Computed values

| Crystal | Symmetry | Case | Functional | Remark | Result |
|---|---|---|---|---|---|
| monoclinic Ag2Al (100) surface | C2/c | d_slab = 7.1 Å | r2SCAN | - | surface energy per unit area 1.06 J m⁻² |
| tetragonal Y2FeAl4Ga2 | I4/mmm | - | HSE06 | doubtful | mean atomic volume 18.5 Å³ per atom |
| orthorhombic FeSb2 (001) surface | Pnnm | d_slab = 4.7 Å | r2SCAN | - | spin polarization near EF -42.73 %; highest spin magnetic moment among all atomic sites 2.422 μB |
| tetragonal Pd2CuSn | P4/mmm | point defect Ga_Sn, substitution level 1/8 | r2SCAN | - | a-axis length 3.965 angstrom; length of lattice vector c 7.740 angstrom; average nearest-neighbor distance at the 12-coordinate dopant site 2.734 angstrom; atomic volume change ΔΩ/Ω0 -1.250 % |
| CoPtCuAl5 | - | (110)-oriented film, approximately 8 Å thick | HSE06 | - | near-Fermi-level density of states (DOS, window half-width ≈ 0.2 eV) 0.288 states/eV per atom; spin polarization near EF -3.07 %; highest spin magnetic moment among all atomic sites 1.467 μB |
| SrWO4 | - | (010)-oriented film, roughly 12 angstroms thick, using the ordered phase's crystallographic axes | WC | - | ionization energy 6.68 eV |
| antifluorite Mg2Ge | Fm-3m | Bi substituting for Mg, 1 in 32 | SevenNet-0 (machine-learned potential) | - | substitutional energy 1.22 eV |
| GaAl5As5Sb | Pm | - | r2SCAN | - | a-axis length 7.051 angstrom; lattice constant b 4.072 angstrom; length of lattice vector c 9.969 angstrom |
| hexagonal Y6AlSb2 | P-62m | - | r2SCAN | - | enthalpy of formation -0.75 eV atom⁻¹ |
| hexagonal AuInSn | P63mc | - | r2SCAN | - | near-Fermi-level density of states (DOS, window half-width ≈ 0.4 eV) 0.395 states/eV per atom |
| trigonal Co2Ga2Sn | P-3m1 | point defect Si_Ga, doped with 8.33% silicon | PBEsol | - | near-Fermi-level density of states (DOS, window half-width ≈ 0.4 eV) 0.676 states/eV per atom |
| tetragonal Ag9In2Ga | P4/mmm | point defect Ag_In[0], cell size N_atoms = 24 | PBEsol | - | near-Fermi-level density of states (DOS, window half-width ≈ 0.4 eV) 0.307 states/eV per atom |
| monoclinic ZrSnS4 | C2/c | 2D sheet, 2 layers thick | rev-vdW-DF2 | - | orientationally averaged effective hole mass (harmonic average) 0.767 mₑ |
| hexagonal BaSrAu4 | P6/mmm | point defect V_Au[0], 24-atom supercell, referenced to the pure elements | rMS-RPBEl | doubtful: it includes the strain energy of another functional's geometry | formation energy E_f 0.95 eV |
| Co3OsGa | Cm | - | PBEsol+SOC | - | total magnetic moment per atom 0.09 μB per atom |
| Pd4Cu3Al2 | P-3m1 | (10-10) surface, 10.9 Å film | r2SCAN | - | mean NN distance 2.482 angstrom; height difference between the highest and lowest nuclei in the film 9.559 angstrom; min. internuclear distance 2.381 angstrom |